Within DFT (r2SCAN), Cu2HfTe2Se in C2/m is found to have an electrons per atom (filled shells, Cu 3d) of 9.8, a band centre from the valence band top (filled shells, Cu 3d) of -2.93 eV, an electrons per atom (filled shells, Hf 5d) of 2.9, an electrons per atom (filled shells, Te 5s) of 1.8, a band centre from the valence band top (filled shells, Te 5s) of -11.79 eV and an electrons per atom (filled shells, Te 5p) of 4.5.
ScCu5Al2 in P4/mmm was studied in DFT (r2SCAN), where its plasma frequency equals 5.09 eV, its rms Fermi velocity equals 6.38 ×10⁵ m/s, its resistivity times mean free path equals 13.0 ×10⁻¹⁶ Ω m², its lowest plasma frequency equals 4.72 eV, its highest plasma frequency equals 5.27 eV and its resistivity times mean free path along best axis equals 12.7 ×10⁻¹⁶ Ω m².
CaZn(AsO4)F in C2/c was studied in r2SCAN shifted to the HSE06 gap, where its refractive index at long wavelengths equals 1.72, its electronic permittivity equals 2.97, its refractive index at 589 nm equals 1.74, its birefringence at long wavelengths equals 0.031, its birefringence at 589 nm equals 0.033 and its Abbe number equals 57.
MnPaPu2O8 in Cmm2 was studied in r2SCAN+U, where its energy above hull equals 184 meV/atom and its density equals 8.57 g/cm³.
Within r2SCAN+rVV10, LaAl3Br12 in P3121 is found to have an energy above hull of 14 meV/atom, a cohesive energy of 3.57 eV/atom and a density of 3.46 g/cm³.
RbMnNpBr6 in P-31c was studied in r2SCAN+U+rVV10, where its electron density of states mass equals 17 m_e, its effective density of conduction states at 300 K equals 1.8e+21 per cm³, its distance to the next conduction band of its spin equals 0.00 eV, its hole density of states mass equals 15 m_e, its effective density of valence states at 300 K equals 1.4e+21 per cm³ and its distance to the next valence band of its spin equals 0.00 eV.
Within r2SCAN+U, RbV3F9 in P6/mmm is found to have a quadrupole coupling size (V) of 6.38 MHz and a highest NQR line (V) of 1.35 MHz.
KGdMnS3 in Cmcm was studied in r2SCAN+rVV10 shifted to the HSE06 gap, where its refractive index at 589 nm (along a) equals 2.37, its refractive index at 589 nm (along b) equals 2.15 and its refractive index at 589 nm (along c) equals 2.40.